Calculated properties

At the SOGGA level, trigonal ordered Hg0.5Mg0.5Se0.5Te0.5 (P3m1, #156) shows a formation energy of -0.50 eV per atom.

According to DFT (LDA), tetragonal W2CoNiAl4 (P4/mmm, #123) (remark: doubtful: it includes the strain energy of another functional's geometry) has a formation energy of -0.28 eV per atom.